Computed values

When orthorhombic BaSrCu$_{4}$ (space group No. 71) is calculated with HISS, the volume per atom is 24.5 Å³ per atom.